Simulation summary

Within hybrid DFT (HSE06), interstitial Zr in diamond cubic Si (space group Fd-3m) (charge +2, spin 1, about C3v symmetry, nucleus: Si with 4 Si at 2.33 to 2.36 Å, 4.85 Å from the atom with the most spin, mean of 3 alike) (remark: the isotropic part lacks core polarization) is found to have a ²⁹Si HFC A$_{xx}$ (principal value of smallest magnitude) of -10.5 MHz, a ²⁹Si A-tensor principal component of second-largest magnitude of -10.7 MHz and a ²⁹Si HF tensor principal value A$_{ii}$ (largest in magnitude) of -12.9 MHz.

A carbon divacancy ($\mathrm{Va_{C}}$–$\mathrm{Va_{C}}$) in 4H-carborundum (4H polytype, charge -1, spin 1/2, on the quasi-cubic site of C and the quasi-cubic site of C, about C1 symmetry, nucleus: Si with 2 C at 2.14 to 2.16 Å and 3 Si at 2.33 to 2.45 Å, 3.91 Å from the atom with the most spin) was studied in hybrid DFT (HSE06) (remark: the isotropic part lacks core polarization), where its ²⁹Si HFC A$_{xx}$ (principal value of smallest magnitude) equals -66.7 MHz, its ²⁹Si A-tensor principal component of second-largest magnitude equals -67.3 MHz and its ²⁹Si HF tensor principal value A$_{ii}$ (largest in magnitude) equals -70.4 MHz.